DFT results

Compound, Space group, Functional, Cell parameter a [Å], Length of lattice vector c [Å]
KTlI₂, No. 123, PBE, 4.317, 8.605